| crystal | symmetry | case | method | remark | result |
|---|---|---|---|---|---|
| Cu2Al | I4/mmm | (110) face | r²SCAN | on (110), nearest to Cu | DFT-r2SCAN reaction barrier for H2 dissociation starting from the free molecule and clean surface 0.62 eV; r2SCAN transition-state energy for H2 dissociation 0.62 eV; adsorption energy ΔE_ads of H2 dissociated into neighboring fragments, calculated with r2SCAN -0.26 eV |
| CaN | C2/m | - | r²SCAN+rVV10 | - | largest local moment 0.25 μ_B; magnetization 0.00 T; energy change from FM to the most stable non-FM ordering -74 meV per magnetic atom |
| Lu3NiGa | C2/m | - | r²SCAN | - | largest local moment 0.11 μ_B; magnetization 0.07 T; magnitude of the spin polarization at the Fermi level 11 %; energy change from FM to the most stable non-FM ordering 15 meV per magnetic atom |
| CaNiBi | P6_3/mmc | - | r²SCAN+rVV10 | - | magnetic moment per atom 0.17 μB per atom |
| potassium trichloride (KCl3) | Pa-3 | - | r²SCAN | - | high-frequency dielectric constant ε∞ (r2SCAN) 2.96 |
| La2PCl2 | R-3m | - | r²SCAN+rVV10 | - | mass density 4.37 g cm⁻³; energy relative to competing phases 3 meV per atom; cohesive energy of the solid 5.25 eV per atom; density of states at the Fermi level 0.32 per eV per atom |
| KNaMoO4 | Fdd2 | - | GGA-PBEsol | - | magnetic moment per atom 0.00 μB per atom |
| Sr4Zn2SiSb3 | Cm | (100) surface | PET-MAD (on structures that it relaxed, not DFT) | - | dissociative adsorption barrier of gas-phase NH3 (MLIP, on MLIP-relaxed structures) 0.35 eV; MLIP activation barrier Ea for dissociation of adsorbed NH3 at MLIP-optimized geometries 1.06 eV |